Within r2SCAN+rVV10, AgTe2 in C2/m is found to have a net magnetic moment μ of 0.00 μB/atom.